Simulation summary

Task: estimate the PBEsol result for a lone Ge ad-atom on Mo(211) (remark: the same calculation in r2SCAN+rVV10 missed its lab check on barriers).
Answer: E_d (hopping, easiest direction) 0.467 eV, E_d (hopping, second easiest direction) 1.735 eV and exchange-mechanism migration barrier of the adatom at the surface 1.705 eV

Task: estimate the r2SCAN+rVV10 result for a lone Os ad-atom on Cu(100) (remark: this method missed its lab check on barriers).
Answer: E_d (hopping, easiest direction) 1.015 eV and exchange-mechanism migration barrier of the adatom at the surface 0.640 eV

Q: What does r2SCAN+rVV10 give for a single W adatom on the Al(111) surface alloy with 25 at.% Si in the outermost layer (remark: not checked against measurements; a lower route may have been missed; the adatom is metastable, as it's lower once it enters or rearranges the surface; it may sink or react before it hops; the added element's arrangement is assumed)?
A: The E_d (hopping, easiest direction) is 1.264 eV and the exchange-mechanism migration barrier of the adatom at the surface is 0.110 eV.

Task: estimate the PBEsol result for a single Al adatom on Zr(0001) (remark: the same calculation in r2SCAN+rVV10 missed its lab check on barriers).
Answer: E_d (hopping, easiest direction) 0.098 eV